Computed values

Calculations on MgNiAs (Pnma) with r2SCAN meta-GGA yield a modulus of rigidity of 35 GPa and a Young's modulus (Y) of 95 GPa.
Calculations on antiperovskite Ca3SnO with r2SCAN meta-GGA yield a modulus of rigidity of 52 GPa and a Young's modulus (Y) of 121 GPa.
Calculations on Ga2Mo4O9 (P-3c1) with r2SCAN+U yield a modulus of rigidity of 83 GPa and a Young's modulus (Y) of 219 GPa.
Calculations on V2MoO8 (C2/m) with r2SCAN+rVV10 yield a modulus of rigidity of 82 GPa and a Young's modulus (Y) of 212 GPa.
With r2SCAN meta-GGA, we obtain for Ni9Ge (P4/mmm) a modulus of rigidity of 101 GPa and a Young's modulus (Y) of 261 GPa.
Calculations on Be3AlCrVO8 (P21/m) with r2SCAN+U yield a modulus of rigidity of 135 GPa and a Young's modulus (Y) of 337 GPa.
Calculations on Mg2Co6C (Fm-3m) with r2SCAN meta-GGA yield a modulus of rigidity of 39 GPa and a Young's modulus (Y) of 106 GPa.
Calculations on Zn2InAsN4 (I-42m) with r2SCAN meta-GGA yield a modulus of rigidity of 81 GPa and a Young's modulus (Y) of 209 GPa.